* In-Ga-Zn oxide (amorphous, 1:2:1 metal atomic ratio), O atom (bonded to 1 In and 2 Ga; 3.86 Å from the defect) at interstitial H (charge +1; as a hydroxyl; nearest metals In at 2.7 Å, Ga at 2.9 Å, In at 2.9 Å, Ga at 3.2 Å and Ga at 3.3 Å): HSE06 on r2SCAN geometries (remark: such values missed their lab check; a learned potential made the glass; includes a lasting rearrangement of the glass) quadrupole coupling C_Q of ¹⁷O 5.14 MHz